Crystal; Space group; System; Theory; Surface energy σ [J/m2]
Ag4PdCa5; P4/mmm; (110) slab, slab thickness = 10.2 Å; r2SCAN meta-GGA; 0.65
Y3Sn7; Cmmm; (100) surface, 4.4 Å film; DFT (PBEsol); 0.89